DFT results

DFT-PBEsol predicts that Rh3NiAl4 (P4/mmm, tetragonal) has a density of states within about 0.4 eV of the Fermi level of 0.365 states/eV per atom.

hybrid DFT (HSE06) gives a Se dopant on a Ge site in ZrGeO4 (I41/a, tetragonal) (1/4 substitution) a theoretical widest gap near the Fermi level of 4.122 eV and a theoretical gap between filled and empty levels of 4.122 eV.

hybrid DFT (HSE06) gives Ba2Pb2HfZr3O12 (P-4m2, tetragonal) (remark: doubtful: the cell and its end members may not have kept one structure) an energy of mixing from BaPbHf2O6 and BaPbZr2O6 in the Fm-3m structure of -0.034 meV/atom.

DFT (r2SCAN) gives Ru2AlSi (P4/mmm, tetragonal) a density of states within about 0.4 eV of the Fermi level of 0.411 states/eV per atom.

PBEsol+DMFT gives Mn2Au10AlIn (I4/mmm, tetragonal) a largest lasting moment of a d shell in the paramagnet of 3.856 μB and a largest instantaneous moment of a d shell of 3.929 μB.

PET-OMat-S (machine-learned potential) predicts that the (10-10) ScHf2N3 surface (P-3m1, trigonal) (13.7 Å thick film) has a surface energy of 2.69 J/m².

SevenNet-0 (machine-learned potential) gives vacancy-ordered double perovskite Rb2ZrCl6 an energy of formation of -2.04 eV per atom.

DFT (r2SCAN) predicts that Ru4FeIr4 (I4/mmm, tetragonal) (remark: doubtful) has a volume of 13.7 Å³ per atom.

DFT-PBEsol gives the (100) Fe3Pt surface (I4/mmm, tetragonal) (7.3 Å thick film) a surface energy of 2.54 J/m².

vdW-DF2 predicts that the (10-10) Pd5Ni surface (R32, rhombohedral) (8.1 Å thick film) has a work function of 4.88 eV.

PET-OMAD-S (machine-learned potential) predicts that the (100) RuRh2Pt6 surface (C2/m, monoclinic) (8.2 Å thick film) has a surface energy of 2.36 J/m².

r²SCAN+rVV10 predicts that a neutral Ga-on-As antisite (site 3 of 4) in Ga3B5N4As4 (Cm) (32-atom cell, from the pure elements) (remark: doubtful: it includes the strain energy of another functional's geometry) has a defect formation energy of 0.97 eV.

hybrid DFT (HSE06) gives an In dopant on a Si site in D88 Zr5Si3 (1/12 substitution) a density of states within about 0.4 eV of the Fermi level of 0.375 states/eV per atom.

SevenNet-0 (machine-learned potential) gives Ag2CdGeSeTe3 (Cm, monoclinic) a bulk modulus of 39 GPa.

hybrid DFT (HSE06) gives PbTi2SnO6 (Amm2, orthorhombic) a theoretical widest gap near the Fermi level of 2.371 eV and a theoretical gap between filled and empty levels of 2.371 eV.

DFT-PBEsol gives the (100) FeCuAl surface (P4/nmm, tetragonal) (5.8 Å thick film) a theoretical band gap of 0.00 eV.

DFT-PBEsol gives a Bi dopant on a Fe site (next to 8 Fe) in gupeiite (Fe3Si) (1/24 substitution) a density of states within about 0.4 eV of the Fermi level of 0.897 states/eV per atom, a spin polarisation near the Fermi level of 27.27 %, a net spin moment of the cell of 31.59 μB and a largest spin moment on one atom of 2.564 μB.

EAM (force field) predicts that Pd4Pt2CoAl2 (Cm, monoclinic) (remark: doubtful: it relaxed to a cell whose proportions differ from the given one's by over 8%) has an elastic Debye temperature of 306.2 K.

DFT (r2SCAN) gives an O dopant on a S site (next to 4 Sn and 2 Sr) in SrSnS2 (Pmc21, orthorhombic) (1/16 substitution) (remark: doubtful: it includes the strain energy of another functional's geometry) a substitution energy of -0.96 eV.

DFT (r2SCAN) predicts that the (11-20) Ti4CuGaN2 surface (P-6m2, hexagonal) (7.4 Å thick film) has a density of states within about 0.2 eV of the Fermi level of 0.614 states/eV per atom.

hybrid DFT (HSE06) gives the neutral La vacancy in LiLaGe2 (Pnma, orthorhombic) (32 atoms per supercell) a density of states within about 0.4 eV of the Fermi level of 0.178 states/eV per atom.

DFT (r2SCAN) gives neutral O at an interstitial site in In3GaAl4Sb8 (Pm, monoclinic) (32 atoms per supercell, pure elements as reference) a defect formation energy of -2.27 eV.

r²SCAN+SOC predicts that the (11-20) BaThSb2 surface (R-3m, rhombohedral) (11.5 Å thick film) has an electron affinity of 3.29 eV.

hybrid DFT (HSE06) predicts that the (110) YPtPdIn surface (F-43m, cubic) (11.8 Å thick film) has a work function of 3.59 eV.